| Crystal | Symmetry | Case | Method | Remark | Result |
|---|---|---|---|---|---|
| silanol-terminated SiO$_2$(101) in the α-cristobalite structure, α$_{OH}$ = 4.9 OH/nm² (single silanols only) | - | reaction O-SiMe(OMe)2* + O3 → O-Si(OMe)2(OOOMe)* (oxidant's insertion; following O-H* + SiMe(OMe)3 → O-SiMe(OMe)2* + MeOH; the grafted Si is bonded to one O of the surface), 1.63 nm² simulation cell | RPBE//r2SCAN+rVV10 | not checked against measurements | E$_{ads}$ before reaction (negative = bound) 0.04 eV |
| 4H-SiC | P63mc | S on C's site next to vanadium (V, which isn't a vacancy) on Si's site, 4H polytype, charge +2, spin 1/2, on the quasi-cubic site of C and the quasi-cubic site of Si, about Cs symmetry, nucleus: C with 4 Si at 1.86 to 1.89 Å, 4.01 Å from the atom with the most spin, mean of 2 alike | hybrid DFT (HSE06) | - | isotropic ¹³C hyperfine coupling constant 6.66 MHz; dipolar part of the ¹³C hyperfine interaction, (A∥ − A$_{iso}$)/2 1.01 MHz; local spin population from Voronoi analysis 0.008 electrons; atomic s spin population ρ$_s$ (PAW sphere) 0.001 electrons; spin-up minus spin-down p occupation in the atom's PAW sphere 0.004 electrons |
| adsorbate-free Co(0001) | - | band of the Co-O stretch of O bonded to three Co and Mo (mixed with the Mo-O stretch of O bonded to three Co and Mo; one mode per cell) at the reacting site after the step MoOCl4 → MoOCl3* + Cl*, slab model with a cell area of 0.8 nm² | rev-vdW-DF2 | the product may have lower forms | mean bond length ⟨r⟩ of the stretching bonds 2.012 Å |
| BN | F-43m | B on N's site, charge 0, spin 1, about Cs symmetry | hybrid DFT (HSE06) | such values missed their lab check; the ground state is unsure; not corrected for spin contamination | electron spin dipole-dipole part of the fine-structure parameter D 7891 MHz; spin-spin ZFS parameter abs(E$_{SS}$) 505 MHz |
| diamond (Fd-3m) with As on 1.56% of the C sites (2.8×10²¹ cm⁻³) | - | periodic array of neutral dopants, at the undoped r2SCAN lattice, no spin-orbit coupling | DFT (r2SCAN) | the same calculation in HSE06 missed its lab check | theoretical Δ(E$_C$ − E$_V$) on doping for the host-like band edges -0.209 eV |
| the reaction Al(C2H5)3Cl* + RuCl(CO)3* → Al(C2H5)2Cl* + Ru(C2H5)Cl(CO)3* on Al/Ru-terminated RuAl(110) | - | - | harmonic transition-state theory on rev-vdW-DF2 | this method missed its lab check on barriers; a bond is so stretched that an adsorbate may be little more than its pieces; a lower path, on which other bonds change too, may exist; the barrier may be far too high, as the path may not begin at the reactant's lowest pose; only an estimate, as no saddle converged | log10(k$_f$/s⁻¹) at 200 °C, per site at unit coverages -9.6; log10(k$_f$/s⁻¹) at 300 °C, per site at unit coverages -5.8; log10(k$_f$/s⁻¹) at 400 °C, per site at unit coverages -3.1 |
| F/H-terminated GaN(10$\bar{1}$0) (F on every top Ga, H on every top N) in which 6.1 N nm⁻² have each been exchanged for 3 F | - | reaction N(surface) + 3/2 F2(g) → 3 F(surface) + 1/2 N2(g), in-plane supercell area: 0.99 nm2 | rev-vdW-DF2//r2SCAN+rVV10 | not checked against measurements | average reaction energy from zero to this coverage -8.83 eV |
| HCOO adsorbed on Mo(110) precovered with 2.3 acac per nm² | - | 1.75 nm² cell, acac: acetylacetonate | rev-vdW-DF2 | the layer has a lower arrangement that the search missed | adsorbate net charge from Bader charge analysis -1.27 e; adsorption-induced work function shift Δφ -0.15 eV; highest-frequency harmonic mode of the adsorbate 2965 1/cm |
| F/Si(100) at a coverage of 13.5 atoms/nm² (starting from the clean p(2×2) buckled-dimer surface) | - | one impact of a neutral 25 eV Xe atom, impinging normally, impact parameters 0.72 Å (F, 1.0 Å above the top) and 1.81 Å (Si, 0.2 Å below the top), slab 0 K | r2SCAN+rVV10 on r2SCAN geometries | not checked against measurements; a longer run might end differently; one trajectory, not a mean | energy of the relaxed post-impact slab and all outgoing species at rest, relative to the initial slab plus the isolated projectile 4.20 eV |
| hydroxylated α-Al$_2$O$_3$(0001) surface bearing 5.1 terminal OH and 5.1 bridging OH per nm² | - | reaction O-H* + MgCp2 → O-Mg(C5H5)* + CpH (first ligand exchange), computational cell spanning 1.37 nm^2 | HSE06-D3(BJ)//r2SCAN+rVV10 | r2SCAN+rVV10 missed its lab check on barriers; other bonds change too | intrinsic activation energy (adsorbed state to transition state) 0.70 eV; saddle-point energy relative to the reactant asymptote -0.91 eV; back-reaction barrier from the surface-bound products 1.02 eV |
| monoclinic HfO$_2$ | - | In$_{\mathrm{Hf}}$–Ti$_{\mathrm{Hf}}$ center, charge 0, spin 1/2, about C1 symmetry, nucleus: Ti with 7 O at 1.89 to 2.27 Å, part of the defect, 2.05 Å from the atom with the most spin | hybrid DFT (HSE06) | transition-metal guests' couplings missed their lab check; a lower, rearranged state exists; much of the isotropic part may be the PAW potential's error; the orbital term is left out, and may be large | ⁴⁷Ti isotropic hyperfine coupling constant 3.53 MHz |
| thermal ALD of W on W(110) from WOCl4, then N2H4 | - | doses: 10 Pa for 2 s then 100 Pa for 10 s, with 5 s purges | a mean-field microkinetic model on optB88-vdW//rev-vdW-DF2 (worse than guessing on published processes) | this model missed its lab check; saturation is unsure, as dense layers rebuild the surface; no growth of W; that may be false, as this functional puts deposition too far uphill | net W deposition per ALD cycle at 400 °C 0.0087 atoms/nm² |
| AlN | - | P$_{\mathrm{Al}}$ defect, charge -1, spin 1/2, about Cs symmetry, nucleus: Al with 4 N at 1.87 to 1.90 Å, 6.63 Å from the atom with the most spin, mean of 2 alike | hybrid DFT (HSE06) | this charge is never the stable one; rough, as it's sensitive to the k-mesh; the isotropic part lacks core polarization | smallest-magnitude principal value of the ²⁷Al hyperfine tensor 6.23 MHz; principal ²⁷Al hyperfine coupling of second-largest magnitude 6.52 MHz; ²⁷Al principal hyperfine constant A$_{ii}$ (largest in magnitude) 7.04 MHz |
| cleavage of the Hf-O bond in HfF$_3$-OSi(OH)$_3$ (a model cluster for Hf silicate) by aqueous H$_3$PO$_4$ | - | with 3 extra explicit water molecules and 1 M etchant, route where the new group first attaches to the metal | r2SCAN-D4/SMD//B3LYP-D4 | this method missed its lab check; the change with temperature is unreliable; the metal has fewer neighbors than in many solids, so may react far more easily than its film; the metal may hold too few waters; ωB97M-V's barriers on metals are below measured ones; forms with a further bridge, which can be much lower, were left out | common logarithm of the transition-state theory (TST) rate per bond per second in 1 molar etchant at 80 °C 6.8; common logarithm of the transition-state theory (TST) rate per bond per second in 1 molar etchant at 160 °C 7.8 |
| a shorted capacitor of wurtzite AlN (0001) between Pt(111) electrodes | - | 8 cation planes thick, fcc Pt strained to fit the film, single domain, with 1/3 O added for each outermost cation at its top interface, polarized toward the top interface | PBEsol on r2SCAN+rVV10 geometries | not checked against measurements; an electrode reconstructed; an interface reacted; an electrode reconstructed in the reference capacitor | top-interface CBO shift from the stoichiometric-interface value -1.20 eV |
| V solute at the Σ7(21$\bar{3}$0)[0001] STGB in hcp Ru | - | 1 solute atom per 0.61 nm² | DFT-PBEsol | only its sign in r2SCAN was checked against measurements; the host has moments that may be an artifact | Rice-Wang ΔW$_{sep}$ per solute, most favorable free-surface site on either side of the fracture (< 0 embrittling) -0.12 eV |
| the gas-phase protolysis NiCl2 + HN(CH3)2 → Ni(N(CH3)2)Cl + HCl | - | - | transition-state theory with Eckart tunneling on r2SCAN-D4//ωB97X-D3(BJ) | the same calculation in ωB97M-V missed its lab check on rates; the pair may be trapped as a complex | log10(k$_∞$/cm³ molecule⁻¹ s⁻¹) at 100 °C -17.8; log10(k$_∞$/cm³ molecule⁻¹ s⁻¹) at 200 °C -16.8; log10(k$_∞$/cm³ molecule⁻¹ s⁻¹) at 300 °C -16.1; log10(k$_∞$/cm³ molecule⁻¹ s⁻¹) at 400 °C -15.6 |
| tetragonal AlTi | P4/mmm | freestanding 3.01 nm (111) film, 13 atomic layers thick, transport along [1$\bar{1}$0] at 300 K, indices refer to the four-atom unit cell | DFT (r2SCAN) | not checked against measurements; magnetic here, unlike the bulk, perhaps spuriously; functionals differ widely on its moments | ballistic conductance per unit width at E − E$_F$ = -0.2 eV 21.1 G₀/nm; ballistic conductance per unit width at E − E$_F$ = -0.1 eV 21.7 G₀/nm; ballistic conductance per unit width at E − E$_F$ = +0.1 eV 19.4 G₀/nm; ballistic conductance per unit width at E − E$_F$ = +0.2 eV 19.2 G₀/nm |
| reaction Ir(C2H4)(Cp)* → Ir(Cp)* + C2H4* on Ir(100) | - | - | rev-vdW-DF2 | close to its periodic image, so may depend on the cell's size | TS Ir···C distance (bond cleavage) 2.80 Å; magnitude of the imaginary vibrational wavenumber at the saddle point, slab kept rigid 194 1/cm; net Bader charge of the adsorbate at the transition state -0.46 e; ΔE$_{ZPE}$‡ for the forward reaction -0.12 eV |
| bond cleavage in SiCl$_2$SiCl$_3$* to yield SiCl$_3$* and SiCl$_2$* on the Si-terminated HfSi(210) slab (bulk cell with b < c < a) | - | - | optB88-vdW//rev-vdW-DF2 | the same calculation in rev-vdW-DF2 missed its lab check; the saddle is mainly another motion than the bond's breaking; further bonds break past the saddle | energy barrier for the surface reaction from the adsorbed initial state 0.78 eV |
| the gas-phase reaction RuBr3 + SiH4 → RuHBr2 + SiH3Br | - | - | CCSD(T)//PBE0-D3(BJ) | not checked against measurements; the program warned about an electronic state; oxidative addition wasn't searched | one-step activation enthalpy at 298 K relative to the separated reactants 0.1 kJ mol⁻¹ |
| C-type Sc$_2$O$_3$ | - | H$_{\mathrm{i}}$–H$_{\mathrm{i}}$ center, charge 0, C1 symmetry, local vibrational mode: the highest of 4, mainly a stretch of H-H | PBEsol at r2SCAN's lattice | the structure may be metastable in r2SCAN | harmonic vibrational frequency 3969 1/cm |
| β-phase Si$_3$N$_4$(0001) with mixed surface termination, 6.0 NH$_2$ plus 6.0 NH per nm² | - | etch step (*N)2(*NH)Si(NH2) + HF(g) + NH3(g) → (*N)(*NH)SiF(NH2) + *NH + NH3(g) (HF breaking the Si-N back bond (to *N), with NH3 as the proton's relay), in-plane supercell area: 1.50 nm2 | ωB97M-V//r2SCAN+rVV10 with a CCSD(T) cluster correction | r2SCAN+rVV10 missed its lab check on barriers | reverse barrier from an intermediate 0.41 eV |
| Ga$_2$O$_3$ (amorphous) | - | Ga atom (bonded to 5 O; 3.19 Å from the defect) at an O vacancy holding one H (charge +1; as H on metal; the missing O was bonded to 3 Ga; nearest metals Ga at 1.9 Å, Ga at 2.1 Å, Ga at 2.1 Å, Ga at 3.0 Å and Ga at 3.2 Å) | DFT (r2SCAN) | such values missed their lab check; a learned potential made the glass | nuclear quadrupole coupling constant C_Q of ⁷¹Ga 17.0 MHz; electric field gradient asymmetry parameter 0.18 |
| rhombohedral Bi$_2$Te$_3$ | - | Li$_{\mathrm{i}}$ defect | hybrid DFT (HSE06) | - | closest lithium–tellurium distance, charge state +1 2.93 Å |
| tetragonal P42/nmc HfO$_2$ with Y and P substituting 6.25% and 6.25% of the cations, respectively | - | unstressed, disorder represented by a single Hf$_{28}$Y$_2$P$_2$O$_{64}$ quasirandom cell | DFT (LDA) | not checked against measurements; the tetragonal cell is distorted, and is tetragonal only on average | direction-averaged optical permittivity 4.97 |
| zinc-blende GaP | F-43m | interstitial H, net spin 1 μB at charge 0 and 0 μB at charge -1, in a metastable form at charge 0 | DFT (r2SCAN) | one charge is never the lowest (negative U) | generalized coordinate change ΔQ, charge states 0/-1 4.63 amu^½ Å; largest single-atom relaxation between charge states 0 and -1 0.49 Å |
| amorphous oxide of In and Ga in the atomic ratio 1:1 | - | O atom (neighbours Ga at 1.94 Å (which has 4 O), Ga at 1.97 Å (5 O), In at 2.04 Å (4 O)), undefected host, quenched structure no. 7, broadening width 1 eV, energies corrected to reproduce the experimental peak in ZnO | LAK with a full core hole on r2SCAN geometries | not checked against measurements; a learned potential made the glass | O K-edge absorption cross section at the 1st of 3 peaks 0.40 Mb; σ$_{abs}$ at O K-edge peak 2 of 3 0.90 Mb; O K-edge NEXAFS cross section at the 3rd of 3 maxima 0.80 Mb |
| zircon (ZrSiO$_4$) | - | Al$_{\mathrm{Si}}$–P$_{\mathrm{Si}}$ center, charge 0, Cs symmetry, local vibrational mode: the only one | HSE06 at r2SCAN's lattice | its lab check passed, but had no case like this; may lie within the host's longitudinal optical band | harmonic vibrational frequency 1141 1/cm |
| antipolar ZrO$_2$ (orthorhombic, Pbca, No. 61) with site occupancies of 3.12% Sc (cation) and 1.56% Cl (anion) | - | unstressed, disorder represented by a single Zr$_{31}$ScO$_{63}$Cl quasirandom cell | r2SCAN+rVV10 | not checked against measurements | short lattice constant of the pseudocubic cell 5.045 Å; intermediate-length cell edge in the pseudocubic setting 5.094 Å; largest of the three pseudocubic cell lengths 5.273 Å |
| Cl_O-doped Zn$_2$SnO$_4$ (P$_{4122}$) at 3.12% site fraction, 1.5×10²¹ Cl/cm³ | - | ordered neutral dopants, site coordinated by 3 Zn + 1 Sn, undoped-host r2SCAN lattice, point symmetry 1, no SOC | TASK on r2SCAN geometries | not checked against measurements | rigid-band Fermi level above the CBM of the pristine host at the same electron density 1.286 eV; DOS at the Fermi level in the rigid-band approximation (undoped host, same electron density) 2.3e+21 per eV per cm³ |
| Si-rich a-SiN:H with 13 at.% H (Si$_{52}$N$_{56}$H$_{16}$ model) | - | reaction Si-H + NH3 → Si-NH2 + H2 of one molecule with one Si-H bond, at one Si–H bond of length 1.49 Å chosen for a low saddle-point energy, with nearest neighbours 2 H and 2 N for the attacked atom and 1 Si for the leaving atom | r2SCAN+rVV10 | this method missed its lab check on reaction energies; the glass is a bond-switching model | reaction energy (relative to the gas-phase molecule and pristine glass, by-product in the gas phase, negative if exothermic) -0.73 eV |